{"compound": "iridium", "space_group": "Fm-3m, #225", "system": "freestanding 1.09 nm (110) film, thickness: 8 atomic layers, top-side adsorbate: ordered N at 9.5 atoms/nm², temperature: 300 K, transport direction: [1-10]", "method": "DFT-r2SCAN", "remark": "not checked against measurements; the adsorbed layer is unstable against desorbing as molecules; for the clean film: a lower magnetic state may have been missed; for the clean film: magnetic here, unlike the bulk, perhaps spuriously; for the clean film: functionals differ widely on its moments", "ballistic conductance normalized to the clean-film value in the same crystallographic direction": 0.940}